Calculated properties

| compound | symmetry | system | method | result |
|---|---|---|---|---|
| InSb | No. 216 | (111)[1-10] shear loading, all other σij = 0 | GGA-PBEsol | τ_true at shear strain γ = 21% 2.58 GPa; τ_true at shear strain γ = 24.5% 2.67 GPa; τ_true at shear strain γ = 28% 2.61 GPa |
| TaSi2 | No. 180 | C40-type, sheared along [-12-10] on the (0001) plane, remaining stresses relaxed to zero | r²SCAN | τ_true at shear strain γ = 24.5% 7.12 GPa |
| Ru2Al3 | No. 139 | Os2Al3-type, (001)[010] shear, other stress components relaxed | r²SCAN | τ_true at shear strain γ = 21% 17.7 GPa; τ_true at shear strain γ = 22.9% 17.8 GPa; τ_true at shear strain γ = 24.5% 17.8 GPa; τ_true at shear strain γ = 26.2% 17.4 GPa; τ_true at shear strain γ = 28% 16.4 GPa |
| BaF2 | No. 225 | fluorite structure, (111)[11-2] shear, other stress components relaxed | r²SCAN | τ_true at shear strain γ = 21% 5.40 GPa; τ_true at shear strain γ = 24.5% 6.35 GPa |
| GaAs | No. 216 | ordered substitutional alloy with Mn occupying 1/8 of the Ga sites, charge-neutral Ga7MnAs8 cell with F-43m symmetry, sheared on the (111) plane in the [11-2] direction, remaining stresses relaxed to zero | r²SCAN | τ_true at shear strain γ = 21% 4.42 GPa; τ_true at shear strain γ = 24.5% 4.84 GPa; τ_true at shear strain γ = 28% 5.19 GPa; τ_true at shear strain γ = 31.5% 5.42 GPa; τ_true at shear strain γ = 33.3% 5.44 GPa; τ_true at shear strain γ = 35% 5.43 GPa |
| PtCoO2 | No. 166 | delafossite structure, in shear on (0001) along [0-110], other stresses relaxed | GGA-PBEsol | τ_true at shear strain γ = 1.4% 1.17 GPa; τ_true at shear strain γ = 3.5% 2.92 GPa; τ_true at shear strain γ = 7% 5.91 GPa; τ_true at shear strain γ = 10.5% 8.99 GPa; τ_true at shear strain γ = 14% 12.2 GPa; τ_true at shear strain γ = 17.5% 15.6 GPa |
| CuBe | No. 221 | (112)[-1-11] shear loading, all other σij = 0 | RPBE | τ_true at shear strain γ = 1.4% 0.50 GPa; τ_true at shear strain γ = 3.5% 1.24 GPa; τ_true at shear strain γ = 7% 2.20 GPa; τ_true at shear strain γ = 10.5% 2.75 GPa; τ_true at shear strain γ = 12.2% 2.85 GPa; τ_true at shear strain γ = 14% 3.00 GPa |
| CdS | No. 186 | wurtzite-type, sheared along [2-1-10] on (0001) with the remaining stresses relaxed to zero | r²SCAN | τ_true at shear strain γ = 21% 2.50 GPa; τ_true at shear strain γ = 24.5% 2.67 GPa; τ_true at shear strain γ = 28% 2.71 GPa; τ_true at shear strain γ = 29.8% 2.67 GPa; τ_true at shear strain γ = 31.5% 2.57 GPa |